When trigonal Pb2SiGe3 (P3m1) is calculated with GGA-PBE, the formation energy per atom is 0.2 eV per atom. When orthorhombic GeVCSn (Pmm2) is calculated with PET-MAD-S 1.6 (machine-learned potential), the formation energy per atom is 0.5 eV per atom. We ran MACE-MPA-0 (machine-learned potential) on tetragonal Sr2HfSnO6 (P4/m) and found that its formation energy per atom is -3.0 eV per atom. We ran r²SCAN on PdNiSi2 (Pm) (remark: doubtful: it includes the strain energy of another functional's geometry) and found that its formation energy per atom is -0.5 eV per atom.